Simulation summary

We ran r²SCAN on K_{Ga} in CuAu-ordered Ga0.5Al0.5As in P-4m2 (an ordered alloy) (remark: this charge state isn't settled) and found that its distance from the K atom to its nearest neighbour, As (charge +2) is 2.93 Å, its displacement of the K atom from the lattice site (charge +2) is 0.99 Å, its distance from the K atom to its nearest neighbour, As (charge 0) is 2.86 Å and its displacement of the K atom from the lattice site (charge 0) is 0.93 Å.